DFT results

(0001) surface of α-quartz SiO<sub>2</sub> with 9.7 F per nm², then 4.2 HF per nm² adsorbed, 1.44 nm² surface cell by r2SCAN+rVV10 (remark: a rebuilt layer, which a real surface needn't reach; from a provisional projection) => mean H-O ICOHP (added H bonded to 1 O) -9.27 eV, mean H-O bond order ICOBI (added H bonded to 1 O) 0.74
the reaction MoCl4* → MoCl3* + Cl* on Mo(321) precovered with 5.4 Si per nm², 1.11 nm² cell by rev-vdW-DF2 (remark: this method missed its lab check on clean surfaces' barriers) => energy of the transition state relative to the gas-phase reactant -3.77 eV, energy of the transition state less that on the clean surface, both relative to the gas 2.13 eV
the product complex of the gas-phase ligand exchange ZrH2F2 + SiH4 → ZrH3F + SiH3F, singlet by PBE0-D3(BJ)//ωB97X-D3(BJ) (remark: not checked against measurements) => enthalpy at 298 K relative to the separated reactants 76.5 kJ/mol
ZnO, Ag–Ga defect pair (Ag<sub>Zn</sub>–Ga<sub>Zn</sub>), charge +1, spin 1/2, about C1 symmetry, nucleus: Ag with 4 O at 2.08 to 2.43 Å, part of the defect and with the most spin by r2SCAN on HSE06 geometries (remark: transition-metal guests' couplings missed their lab check; the orbital term is left out, and may be large) => isotropic ¹⁰⁷Ag hyperfine coupling a 51.0 MHz, axial ¹⁰⁷Ag hyperfine coupling b (A∥ = a + 2b) 22.7 MHz
GaAs (F-43m), interstitial O at the Ga core of the 90° Shockley partial, Burgers vector 1/6⟨112⟩, line along ⟨110⟩, glide plane (111), core structure: glide set, with the double-period reconstruction, one defect per 16.0 Å of line by HSE06 on r2SCAN geometries (remark: not checked against measurements) => most stable charge state (at the core, Fermi level at mid-gap) 2 e, most stable charge state (in the bulk, Fermi level at mid-gap) 0.00 e, transition level above the bulk valence band (0/-2, in the bulk) 1.26 eV
carbon-doped polar orthorhombic HfO<sub>2</sub> (space group Pca2_1), C on 3.12% of anion sites, compensating V_O on 3.12% of O sites, fully relaxed Hf<sub>32</sub>C<sub>2</sub>O<sub>60</sub> supercell by LDA (remark: not checked against measurements) => mean optical permittivity 5.97
β-Si<sub>3</sub>N<sub>4</sub>(0001) with surface densities of 6.0 nm⁻² NH<sub>2</sub> and 6.0 nm⁻² NH, further modified by 1.3 nm⁻² of added HF, recoil ejection of HF from the surface, HF given 1.511 eV along the outward surface normal as one unit, without covalent bonds to the substrate, F 0.94 Å beneath the top atom, 1.50 nm² cell, T = 0 K, one MD run by r2SCAN molecular dynamics (remark: may be off, as the trajectory didn't conserve energy well) => rise of the HF (at 139.16 fs) 3.52 Å, rise of the HF (at 165.68 fs) 4.00 Å
cubic CaF<sub>2</sub> (No. 225), Na–H defect pair (Na<sub>Ca</sub>–H<sub>i</sub>), charge 0, C2v symmetry, local vibrational mode: the 4th highest of 4, mostly of atoms other than the defect's H and Na by r2SCAN => share of the mode's kinetic energy (on an F 1.13 Å from the defect's H, the higher in share of 2 such) 0.50, share of the mode's kinetic energy (on an F 1.13 Å from the defect's H, the lower in share of 2 such) 0.50